α-cristobalite SiO2(101) with 4.9 single silanols per nm², band of the skeletal bend at CH bonded to two C (the lower in wavenumber of 2 such; one mode per cell) at the reacting site after the step O-H* + SiPh(OMe)3 → O-SiPh(OMe)2* + MeOH, 1.6 nm² cell
functional: r2SCAN+rVV10
remark: the product may have lower forms
fraction of the band's vibrational character from the assigned motion: 68 %

a-InGaZnO4 (low density, 5.24 g/cc), In atom (bonded to 5 O; to 4 O without the defect; 3.43 Å from the defect) at an O vacancy (charge +2; the missing O was bonded to 3 In and 1 Zn; nearest metals In at 2.4 Å, In at 2.6 Å, Zn at 2.8 Å, In at 3.2 Å and Zn at 3.3 Å)
functional: r2SCAN meta-GGA
remark: such values missed their lab check, which had only other elements; a learned potential made the glass; includes a lasting rearrangement of the glass; the sign means little, as η is near 1
C_Q (e²qQ/h) of ¹¹⁵In: 231 MHz
EFG asymmetry parameter η: 0.93

the reaction CH3N(CH3)CCH2* → CH3N(CH3)CCH* + H* on Al/Ni-terminated NiAl(110)
functional: rev-vdW-DF2
remark: this method missed its lab check
Ea from the adsorbed reactant: 0.82 eV

N_O in amorphous In-Ga-Zn-O (In:Ga:Zn = 4:1:1), O site, first coordination shell in the undefected structure: 3 In at 2.07, 2.10, 2.23 Å
functional: DD-PBE0
remark: a learned potential made the glass; not checked against measurements, and a related check on crystals missed; one site in one model
O-vacancy filling reaction energy vs. ½N2 (q_empty = 0, q_filled = -1, EF at CBM, favorable below zero): 1.03 eV
O-vacancy filling reaction energy vs. ½N2 (q_empty = +2, q_filled = -1, EF at CBM, favorable below zero): 0.92 eV